MgPbHfTiO6 [Amm2], at 6 GPa by DFT (PBEsol) → hole effective mass (harmonic mean over directions) 0.644 m_0
GeHf5N8 [Pm] by DFT-LDA (remark: doubtful) → hole effective mass (harmonic mean over directions) 1.974 m_0
GeSi5 [Pmma], uniaxially strained by -1.6% along [010] by GFN1-xTB (tight binding) → hole effective mass (harmonic mean over directions) 0.279 m_0, energy difference ΔE with respect to the unstrained lattice 2.195 meV atom⁻¹, uniaxial stress (tension positive) -1.975 GPa
AuAlAsI [R3m] by PBEsol+D3(BJ) → hole effective mass (harmonic mean over directions) 0.250 m_0